Calculated properties

We ran LDA on TlBiTe2 (R-3m) and found that its volume is 32 A^3/atom.

We ran GGA-PBEsol on Hf2ZrTiN4 (P4mm) and found that its formation energy per atom is -1.9 eV per atom.